DFT results

B3LYP run on ordered CdS₀.₅Te₀.₅ (P3m1), +4.5% biaxial strain in the (0001) plane, other dimensions held finished: calculated Eg^dir = 1.252 eV
HSE06 hybrid DFT run on Cs2TiCl6 (Fm-3m), at 4 GPa finished: calculated Eg^dir = 3.546 eV
DFT (PBE) run on Cd1 S3 Se3 Zn5 (Cm), -1.5% biaxial strain in the (001) plane finished: calculated Eg^dir = 1.455 eV
PBE0 run on ordered Ge₀.₁₂₅Si₀.₈₇₅ (Amm2), +0.5% biaxial strain in the (100) plane finished: calculated Eg^dir = 1.930 eV
DFT (PBEsol) run on Cs2SnBrClI4 (I4mm), +3% biaxial strain in the (001) plane finished: calculated Eg^dir = 0.515 eV
DFT (PBEsol) run on ordered Cd₀.₅Zn₀.₅PtF₆ (P1̄) finished: calculated Eg^dir = 2.145 eV
r2SCAN meta-GGA run on H2ZrTeO6 (R-3), at 4 GPa finished: calculated Eg^dir = 4.010 eV
GW (G₀W₀@PBEsol) run on rock-salt BaO (Fm-3m) finished: calculated Eg^dir = 3.369 eV; vs experimental value: smallest direct gap = 3.98 eV (NaCl type, single crystal, 2 K, direct gap at X point)